DFT results

Compound; Space group; Case; Method; Remark; Result
Pb5SnS6; P2/m; (110) surface, 10.8 Å film; GGA-PBEsol; -; conduction band minimum below the vacuum level 4.14 eV
G-phase Al16Ni7Ti6; -; -; MACE-MPA-0 (machine-learned potential); -; E_form -0.56 eV atom⁻¹
Ir4As4Te3Se; R3; -; MACE-MPA-0 (machine-learned potential); -; "aggregate shear-wave velocity VS 2.742 km/s; elastic-constant Debye temperature TD 334.9 K"
palmierite-type Ba3Nb2O8; R-3m; -; HISS; -; "calculated maximum gap around the Fermi energy 6.911 eV; calculated occupied-unoccupied gap 6.911 eV"
HgCd2Mg2SeTe4; C2; -; PET-OMat-S+D3(BJ) (machine-learned potential); -; E_form -0.53 eV atom⁻¹
Fe2Pd3Au; P4/mmm; (110) surface, 7.7 Å film; DFT-LDA; doubtful; electron spin polarization in an energy window around EF -64.64 %
Pd3CaSr2Sb4; P-4m2; V(Sb)⁰ defect (site 3 of 3), supercell size: 30 atoms; r²SCAN; -; DOS within ~0.4 eV of EF 0.408 states/eV per atom
Al2SSe2; Imm2; (100) surface, 11.4 Å film; PET-OMAD-S+D3(BJ) (machine-learned potential); -; surface formation energy 0.75 J m⁻²
WV2Si2; P4/mbm; Ge(Si) defect, sublattice concentration 1/12; r²SCAN; -; DOS within ~0.4 eV of EF 0.720 states/eV per atom
Sr2Ag3ZnAl4; C222; Au substituting for Ag (4-fold site), 1 in 9; DFT-LDA; doubtful: it includes the strain energy of another functional's geometry; ΔE_sub -0.93 eV
Si2N2O (disilicon dinitride oxide); Cmc21; W(Si) defect, sublattice concentration 1/24; vdW-DF2; -; "total magnetization of the cell 2 μ_B; maximum local spin moment 1.384 μ_B"
CaNaP (110); F-43m; 9.5 Å slab; sX-LDA; -; calculated direct gap Eg,dir 1.662 eV